Q: What does r²SCAN+SOC give for a (10-10) slab of HfCu₂Al (space group P6₃/mmc, hexagonal) (slab thickness = 10.8 Å) (remark: doubtful: it includes the strain energy of another functional's geometry)?
A: The surface energy per unit area is 2.48 J m-2.

Task: estimate the BLYP result for a (001) slab of epsilon-Ti₂N (slab thickness = 4.5 Å) (remark: doubtful: it includes the strain energy of another functional's geometry).
Answer: surface energy per unit area 2.28 J m-2

Task: estimate the EAM (force field) result for the (001) surface of Ag6Al (space group I4/mmm) (13.5 Å film).
Answer: surface energy per unit area 0.98 J m-2

Task: estimate the DFT-r2SCAN result for a (100) slab of TiPt₅ (space group Cmmm, orthorhombic) (slab thickness = 9.7 Å).
Answer: surface energy per unit area 2.30 J m-2